At the PET-OMat-S (machine-learned potential) level, Ti4PtCu3 (Pmm2) (remark: without LO-TO splitting) shows a highest zone-center phonon of 301 cm-1.
According to PET-OMat-S (machine-learned potential), rhombohedral MgCrIn4Se8 (R3m) (remark: without LO-TO splitting) has a highest zone-center phonon of 244 cm-1.
At the GGA-PBEsol level, monoclinic Co2Ag2CuIr (C2/m) (remark: without LO-TO splitting) shows a highest zone-center phonon of 261 cm-1.
At the GGA-PBEsol level, tetragonal TaIrNi2 (P4/mmm) (remark: without LO-TO splitting) shows a highest zone-center phonon of 244 cm-1.